According to vdW-DF-C09, Cs2MgIBr3 [Immm] has a heat of formation of -2.01 eV per atom.
At the DFT (LDA) level, Rb5AuI4 [I4/mmm] (in the unit cell of Cs5AuI4) shows a calculated band gap Eg of 2.94 eV.
At the DFT (LDA) level, BeZn3S4 [P-43m] (-0.8% axial strain in the [001] direction) shows a strain energy Es of 0.252 meV/atom and a uniaxial stress (tension positive) of -0.583 GPa.
According to optB86b-vdW, HfTiAl6 [P-6m2] has a density of states within about 0.2 eV of the Fermi energy of 0.568 states/eV per atom.
According to PET-OMat-S (machine-learned potential), CdAs2 [I4122] (-1.5% biaxial strain in the (110) plane) has a strain energy Es of 2.985 meV/atom and an avg. in-plane stress (+ = tension) of -1.229 GPa.
At the PET-OMat-S (machine-learned potential) level, WTiC2 [P-6] shows a Hill-averaged shear modulus GH of 108.5 GPa, a Hill Young's modulus EH of 285.6 GPa, an elastic modulus C11 of 363.7 GPa, an elastic modulus C12 of 222.6 GPa, an elastic modulus C13 of 138.7 GPa and an elastic modulus C33 of 615.9 GPa.
In the lab, ScF3 (Pm-3m) shows a formation enthalpy of -1629.2 kJ/mol (298 K). According to DFT-PBEsol, rhombohedral ScF3 [R-3c] has a heat of formation of -3.97 eV per atom.
At the DFT (r2SCAN) level, GaNbO4 [F-43m] (in the unit cell of AlNbO4) shows a calculated band gap Eg of 5.71 eV.